Calculated properties

formula & system & functional & remark & C_Q (e²qQ/h) of ¹⁷O [MHz] \\
\hline
a-InGaZnO₄ cooled at a rate of 270 × 10¹² K/s & O atom (bonded to 1 In, 1 Ga and 2 Zn at 1.87 to 2.20 Å), defect-free quenched configuration #1 & HSE06 on r²SCAN geometries & such values missed their lab check; a learned potential made the glass & -2.35 \\
amorphous indium gallium zinc oxide with an atomic ratio of In:Ga:Zn = 3:1:2 & O atom (bonded to 4 In; 3.31 Å from the defect) at an O vacancy (charge 0; the missing O was bonded to 3 In and 1 Zn; nearest metals Zn at 1.5 Å, In at 2.0 Å, In at 2.4 Å, In at 2.7 Å and In at 3.4 Å) & LAK on r²SCAN geometries & such values missed their lab check; a learned potential made the glass; includes a lasting rearrangement of the glass & 2.83 \\
amorphous In-Ga-Zn oxide (In:Ga:Zn = 3:1:1) & O atom (bonded to 4 In; 3.93 Å from the defect) at an O vacancy (charge 0; the missing O was bonded to 3 In; nearest metals In at 1.7 Å, In at 1.8 Å, In at 2.2 Å, In at 3.2 Å and Ga at 3.6 Å) & LAK on r²SCAN geometries & such values missed their lab check; a learned potential made the glass & 2.52 \\
amorphous In-Ga-Zn oxide (In:Ga:Zn = 10:1:1) & O atom (bonded to 4 In at 2.11 to 2.32 Å), defect-free, quenched sample 1 & r²SCAN with semicore states & such values missed their lab check; a learned potential made the glass & 1.80 \\